We ran DFT-PBEsol on diffusion of the Al self-interstitial along the coincidence interface of Al3Sc(111) with Si-terminated 3C-SiC(111) (near-coincidence 4:13 cell, rotated through 13.9°, SiC layer under 4.1% and 4.1% in-plane strain) (remark: the same calculation in r2SCAN missed its lab check; an idealized interface; metastable, as the host can rebuild around the defect) and found that its defect segregation energy with respect to bulk Al₃Sc (negative = bound) is -1.22 eV.
We ran r2SCAN+rVV10 on pseudomorphic Nb on Ir(100) (2 monolayers) and found that its work function, φ is 4.76 eV, its minimum interatomic distance between the first monolayer and substrate Ir is 2.83 angstrom, its Bader charge per atom in the first layer is 0.69 e, its magnitude of the Hirshfeld spin moment per top-layer atom is 0.00 μ_B and its Ed − EF of the surface layer is 0.94 eV.
When (cyclopentadienyl)tris(dimethylamido)hafnium adsorbed on a full inhibitor layer of iodoethane (bound by EtI → C2H5* + I*; 1.7 per nm²), less one molecule per cell, on amorphous HfO₂ surface bearing 6.7 OH groups per nm² (1.19 nm² surface unit cell, gas-phase pressure of 10 Pa) is calculated with transition-state theory on r2SCAN+rVV10 (remark: not checked against measurements; one patch of a glass that a learned potential made; with estimated vibrations), the base-10 logarithm of the equilibrium fractional coverage of the intact adsorbate at 250 °C, without reactions is -3.1.
When Cu replacing Zn complexed with F replacing O in ZnO (charge +1, spin 1/2, about Cs symmetry, nucleus: Cu with 3 O at 1.87 to 1.90 Å, part of the defect and with the most spin) is calculated with PBEsol on HSE06 geometries (remark: transition-metal guests' couplings missed their lab check; much of the isotropic part may be the PAW potential's error; the orbital term is left out, and may be large), the A_iso(⁶³Cu) is -145 MHz.
We ran HSE06 (partly with r2SCAN force constants) + T-matrix on In replacing Ge in rutile GeO₂ (charge state -1) (remark: not checked against measurements; the defect's scattering is probably a little low; a weak resonance can come from the cell's size) and found that its resonance frequency for phonon scattering is 3.3 THz.
We ran scalar-relativistic LDA on an isolated neutral Tc–Hg atom pair (collision: head-on, energy: CM frame, electronic state: lowest found) (remark: not checked against measurements) and found that its closest-approach distance at 1000 eV is 0.739 angstrom and its closest-approach distance at 3000 eV is 0.541 angstrom.
When a Si atom (bonded to 4 N at 1.67 to 1.82 Å; 3.1 Å from the defect's centre; 6.9 Å into the amorphous Si3N4 from the interface) at an N vacancy (charge +1; 4.6 Å into the amorphous Si3N4 from the interface) in a stack of SiO₂/Si₃N₄ is calculated with HSE06 ΔSCF (remark: atoms' shifts narrowly missed their lab check; one small model of the interface; the frozen core made Si's shifts 12% too large in test molecules; not converged with the cell's size), the ΔBE (Si 2p, same atom, with defect minus without) is 0.03 eV.
We ran RPBE//rev-vdW-DF2 on the reaction SiCl2* → SiCl* + Cl* on Si/Ti-terminated C54-TiSi2(131) (axes a < b < c) (remark: not checked against measurements) and found that its reaction energy E_rxn, non-interacting separate adsorbates is -0.42 eV.
When gaseous SiH(OEt)2 (name: diethoxohydridosilicon) is calculated with binary-encounter-Bethe (BEB) theory on Hartree-Fock orbitals with an ωB97M-V threshold (remark: not checked against measurements), the total electron impact ionisation cross-section at 8 eV is 0.0900 Å², the total electron impact ionisation cross-section at 10 eV is 0.405 Å², the total electron impact ionisation cross-section at 12 eV is 0.678 Å², the total electron impact ionisation cross-section at 15 eV is 1.75 Å², the total electron impact ionisation cross-section at 20 eV is 5.06 Å² and the total electron impact ionisation cross-section at 30 eV is 10.5 Å².
When Co replacing Ga in GaN (charge 0, spin 2, about Cs symmetry, nucleus: Ga with 4 N at 1.94 to 1.95 Å, 3.18 Å from the atom with the most spin, mean of 2 alike, the lower in isotropic coupling's size of 2 such) is calculated with DFT-HSE06, the CQ(⁶⁹Ga) is 1.62 MHz, the EFG asymmetry (Vxx − Vyy)/Vzz is 0.82, the spin density integrated over the atom's Voronoi cell is 0.006 electrons, the atomic p spin population ρp (PAW sphere) is 0.002 electrons and the d contribution to the site's PAW-sphere spin magnetisation is 0.004 electrons.
When a free-standing (0001) nanofilm (thickness 1.11 nm) of MoP (P6̄m2, hexagonal) (7-atomic-layer slab, Mo termination on both surfaces, ordered N overlayer adsorbed on the upper one at a coverage of 5.5 atoms/nm²) is calculated with PBEsol + non-self-consistent spin-orbit coupling on rescaled r2SCAN geometries, the N(EF) per atom of the conductor is 0.708 states/(eV atom).
We ran r2SCAN-D4//ωB97X-D3(BJ) on the gas-phase dissociative ionization e⁻ + HNCO → HNC + O⁺ + 2 e⁻ (parent molecule: isocyanic acid) and found that its thermodynamic energy threshold E_thr at 0 K is 19.83 eV.
We ran a collision-limit estimate on ωB97M(2)//PBE0-D3(BJ) on the gas-phase reaction Sn(CH2Ph)Cl3 → SnCl3 + CH2Ph (remark: not checked against measurements) and found that its log10 of the upper-bound first-order rate constant (s⁻¹) in the high-pressure limit at 200 °C is -7.5, its log10 of the upper-bound first-order rate constant (s⁻¹) in the high-pressure limit at 300 °C is -2.7 and its log10 of the upper-bound first-order rate constant (s⁻¹) in the high-pressure limit at 400 °C is 0.6.
When the band of the antisymmetric Sn-H stretch of SnH3 bonded to Si (2 modes per cell) at the reacting site after the step SnH4(g) → SnH3* + H* (at an adatom and the nearest rest atom (bare Si and bare Si)) on clean Si(111)-2×2 with adatoms (cell area 1.5 nm²) is calculated with rev-vdW-DF2 (remark: the product may have lower forms), the intensity-weighted mean harmonic frequency is 1831 cm⁻¹.
When tetragonal (P42/nmc) HfO₂:La with La at a cation-site fraction of 18.8% and compensating V_O at an O-site fraction of 4.69% (fully relaxed, single Hf₂₆La₆O₆₁ SQS) is calculated with DFT-PBEsol (remark: not checked against measurements; the tetragonal cell is distorted, and is tetragonal only on average), the pseudocubic short-axis length is 5.157 angstrom, the second-longest pseudocubic lattice parameter is 5.173 angstrom and the longest cell edge in the pseudocubic setting is 5.217 angstrom.
When Y₅Pd₂In₄ (Pbam, orthorhombic) (r2SCAN-optimized geometry with lattice parameters c < a < b) is calculated with r2SCAN with spin–orbit coupling, the average Fermi velocity is 3.86 ×10⁵ m/s.
We ran DLPNO-CCSD(T)/CBS//B3LYP-D4 plus ωB97M-V/SMD solvation on Si–Si bond cleavage by water in the presence of aqueous F⁻ in the Si model cluster Si(OH)₃-SiH₃ (3 additional explicit waters, etchant concentration 1 mol/L, associative mechanism, alternative to the lowest-energy path located) (remark: this method missed its lab check) and found that its overall free-energy barrier ΔG‡ (25 °C, largest climb from the reactants or any earlier minimum) is 83.0 kJ/mol.
When an In atom (bonded to 5 O at 2.08 to 2.23 Å) in amorphous In2O3 (defect-free, quenched sample 3) is calculated with DFT-r2SCAN (remark: such values missed their lab check, which had only other elements; a learned potential made the glass), the nuclear quadrupole interaction constant C_Q(¹¹⁵In) is -147 MHz and the electric-field-gradient (EFG) asymmetry η is 0.68.
We ran r2SCAN+rVV10 on an Al atom (bonded to 2 C and Cl, and to O of the surface) of intact adsorbed AlMe2Cl on InGaZnO₄ (amorphous, bare surface) (θ = 0.86 nm⁻²) (remark: one small patch, and a learned potential made the glass; at best metastable, as a reacted form is lower) and found that its shortest Al-C bond distance is 1.94 angstrom, its max. Al-C bond distance is 1.95 angstrom, its bond distance R(Al–Cl) is 2.39 angstrom, its distance from adsorbate Al to the bonded surface O atom is 1.82 angstrom and its Δz above the uppermost heavy atom of the adsorbate-free surface is 1.2 angstrom.
When a Hf atom (bonded to 7 O at 2.04 to 2.40 Å; 3.0 Å into the orthorhombic Hf0.5Zr0.5O2 from the electrode's outer plane that the polarization points away from) in a stack of metal–insulator–metal stack of o-Hf₀.₅Zr₀.₅O₂ and two W(001) contacts, enriched in oxygen by 6.0 atoms per nm² is calculated with LAK ΔSCF on r2SCAN geometries (remark: atoms' shifts narrowly missed their lab check; one small model of the interface; the stack has a lower, rebuilt form; the shift's zero is unsure by a few tenths of an eV; the frozen core made Hf's shifts 21% too large in test molecules), the Hf 4f XPS chemical shift referenced to the mean line of atoms 3 to 5.5 Å from the metal in orthorhombic Hf₀.₅Zr₀.₅O₂ is -0.22 eV.
When a Ru-on-Al antisite defect in Ru₂Al₃ (I4/mmm, tetragonal) (Al (2a) site) is calculated with RPBE + dilute-defect thermodynamics (remark: not checked against measurements), the effective defect formation energy in the stoichiometric compound at low temperature is 1.73 eV.
When the reaction 3 Rh(acac)3(g) + 8 SiH2I2(g) → Rh3Si4(s) + 4 SiI4(g) + 9 CH3CCH(g) + 9 CH2CO(g) + 7/2 H2(g) + 9 H2O(g) (acac: acetylacetonate) is calculated with optB88-vdW//rev-vdW-DF2 (remark: this method missed its lab check, putting depositions too far uphill), the electronic energy of reaction is 23.50 eV, the free energy of reaction, ΔGr, at 200 °C and a partial pressure of 1 bar for each gas is 3.82 eV, the free energy of reaction, ΔGr, at 300 °C and a partial pressure of 1 bar for each gas is 0.07 eV and the free energy of reaction, ΔGr, at 400 °C and a partial pressure of 1 bar for each gas is -3.65 eV.
When the gas-phase reaction SiH3(NiPr2) + HF → SiH3F + HNiPr2 is calculated with CCSD(T)//PBE0-D3(BJ) (remark: not checked against measurements; the barrier from the reactants' complex may be much higher), the ΔH‡ (298 K), one step, relative to separated reactants is 14.2 kJ/mol.
When Li₂BaSi (Pmmn, orthorhombic) (crystal structure from r2SCAN, cell edges a, c, b in order of increasing length) is calculated with r2SCAN with spin–orbit coupling + Boltzmann transport with a constant mean free path (remark: the same calculation in r2SCAN missed its lab check; its Fermi surface is small, so slight doping could change this greatly; the mean Hall coefficient's sign depends on the scattering that is assumed; so anisotropic that a polycrystal's value can lie far from the mean), the 295 K ordinary Hall coeff. (low field, B along a, − for electrons, + for holes) is -114 ×10⁻¹⁰ m³/C, the ordinary Hall effect (OHE) coefficient in a weak b-axis magnetic field at 295 K (negative for electrons) is -132 ×10⁻¹⁰ m³/C, the ordinary Hall coefficient R0 in the low-field limit (T = 295 K, H ∥ c, negative for electrons) is 282 ×10⁻¹⁰ m³/C and the direction-averaged ordinary low-field Hall coefficient RH at 295 K (negative for electrons) is 12.1 ×10⁻¹⁰ m³/C.